crystal; space group; system; functional; result
Mg2Al2Te4Se; P-3m1; +1% uniaxial strain along [1-100]; PET-OMAD-S+D3(BJ) (machine-learned potential); "energy relative to the unstrained cell 0.413 meV/atom; uniaxial stress, positive in tension 0.528 GPa"
YAlO3; Pnma; +2.4% uniaxial strain along [100], other dimensions held; r²SCAN+D3(BJ); "energy relative to the unstrained cell 5.605 meV/atom; uniaxial stress, positive in tension 7.282 GPa"
mercury telluride; P4_2/mnm; +1% biaxial strain in the (001) plane; optPBE-vdW; "energy relative to the unstrained cell 0.954 meV/atom; mean in-plane stress, positive in tension 0.394 GPa"
ordered CdSe0.6Te0.4; Imm2; +1.6% biaxial strain in the (010) plane, other dimensions held; r²SCAN; "energy relative to the unstrained cell 5.110 meV/atom; mean in-plane stress, positive in tension 1.575 GPa"
FrBe2BO3F2; R32; +2% biaxial strain in the (0001) plane; BEEF-vdW; "energy relative to the unstrained cell 6.836 meV/atom; mean in-plane stress, positive in tension 3.797 GPa"
chalcopyrite copper gallium sulfide; I-42d; -2% uniaxial strain along [110]; r²SCAN; "energy relative to the unstrained cell 2.541 meV/atom; uniaxial stress, positive in tension -2.193 GPa"
yttrium copper tin sulfide Y3CuSnS7; P6_3; +1% biaxial strain in the (0001) plane; PET-MAD-S 1.6+D3(BJ) (machine-learned potential); "energy relative to the unstrained cell 1.293 meV/atom; mean in-plane stress, positive in tension 0.964 GPa"
antiperovskite Ca3SnO; -; +1.5% biaxial strain in the (111) plane, other dimensions held; optB88-vdW; "energy relative to the unstrained cell 4.336 meV/atom; mean in-plane stress, positive in tension 2.150 GPa"
Na3In2GaO6; P-31m; -2% uniaxial strain along [0001]; r²SCAN; "energy relative to the unstrained cell 3.455 meV/atom; uniaxial stress, positive in tension -4.704 GPa"
bismuth oxide Bi4O7; P-1; +3% biaxial strain in the (100) plane, other dimensions held; r²SCAN; "energy relative to the unstrained cell 15.44 meV/atom; mean in-plane stress, positive in tension 4.751 GPa"
copper aluminum disulfide; P6_3/mmc; +1.2% uniaxial strain along [11-20]; GAM; "energy relative to the unstrained cell 0.595 meV/atom; uniaxial stress, positive in tension 0.970 GPa"
Cd5ZnSSe5; R3; +1% biaxial strain in the (0001) plane; r²SCAN; "energy relative to the unstrained cell 1.544 meV/atom; mean in-plane stress, positive in tension 0.900 GPa"